Formula & Symmetry & System & Theory & Remark & Result \\
\hline
Mo2Cr intermetallic & P-3m1 & - & PBEsol & - & mean atomic volume 14 Å³ per atom \\
ZrIBr2 & Cmcm & - & SCAN+rVV10 & - & formation energy -1.6 eV/atom \\
Cr7Ge (chromium germanide) & R-3m & small pair separation & PBEsol+DMFT & - & highest long-lived on-site d-electron moment in the paramagnetic (PM) phase 0.176 μ_B; instantaneous d-shell moment (maximum over sites) 1.944 μ_B \\
tantalum disulphide & - & N at the S position (NS) in a sheet, 4.17% N-doped & r2SCAN & - & near-Fermi-level density of states (DOS, window half-width ≈ 0.4 eV) 0.300 states/eV per atom \\
Hf2ZrNbS8 & P-3m1 & Sb substituting for S (site 1 of 4), 1 in 24 & rVV10 & - & near-Fermi-level density of states (DOS, window half-width ≈ 0.4 eV) 0.340 states/eV per atom \\
Sr2Pt4Al3Si (strontium platinum aluminum silicide) & C222 & neutral vacancy on the Pt sublattice (VPt) (site 3 of 3), 30-atom supercell & HSE06 & - & near-Fermi-level density of states (DOS, window half-width ≈ 0.4 eV) 0.407 states/eV per atom \\
Be3HgZn2Te6 (beryllium mercury zinc telluride) & P3m1 & P at the Te position (PTe) (next to 3 Be and 1 Zn), 1/18 substitution & r2SCAN & - & a-axis lattice constant 4.135 Å; c 21.02 Å; mean dopant-site bond length (CN = 4) 2.224 Å; volume change per atom -2.502 % \\
Cs2Li2TiO4 (cesium lithium titanium oxide) & P-1 & N at the O position (NO) (site 2 of 4), 1/16 substitution & PBEsol & - & ΔE_sub 5.5 eV \\
Pd6BC & P312 & - & r2SCAN & - & computed E_gap 0.0 eV \\
LaZrCo10 intermetallic & Pmmm & - & v2-sregTM & - & near-Fermi-level density of states (DOS, window half-width ≈ 0.4 eV) 1.106 states/eV per atom; spin polarization near EF -66.33 %; highest spin moment of any atom 1.562 μ_B \\
Rh4MnNiSe12 & P-1 & - & PBEsol & - & mass per unit volume 7.495 g cm⁻³; average nearest-neighbour interatomic distance 2.408 Å; a-axis lattice constant 6.091 Å; unit cell dimension b 6.092 Å; c 9.330 Å; mean separation ⟨d⟩ between nickel and its 6 closest neighbors 2.421 Å \\
LuTaO4 & C2/m & - & PBEsol & - & GH 46.08 GPa; VRH Young's modulus 126.4 GPa; ν (Hill average) 0.371; polycrystalline P-wave velocity 5.328 km s⁻¹; polycrystalline shear wave velocity 2.409 km s⁻¹ \\
K3HfNb2O9 (potassium hafnium niobium oxide) & P-3m1 & neutral Hf-on-Nb antisite defect (HfNb), 30-atom supercell & r2SCAN & - & mean outward relaxation of the nearest neighbours around the defect 0.060 Å; displacement d_max of the most displaced host atom 0.067 Å \\
CaAuBi2 intermetallic & P4/nmm & neutral Bi-on-Au antisite defect (BiAu), 32-atom supercell & r2SCAN+D3(BJ)-ATM & - & near-Fermi-level density of states (DOS, window half-width ≈ 0.4 eV) 0.489 states/eV per atom \\
KAg2SbSe4 & I-42m & (100) surface, 7.0 Å film & r2SCAN+D4 & doubtful: it includes the strain energy of another functional's geometry & surface energy 0.2 J/m2 \\
rock-salt lead monoselenide & Fm-3m & Ta at the Pb position (TaPb), 1/16 substitution & r2SCAN+rVV10 & doubtful: the moment doesn't fit the electron count, so bands are partly filled on this k-mesh & cell spin magnetic moment 2 μ_B; highest spin moment of any atom 1.380 μ_B \\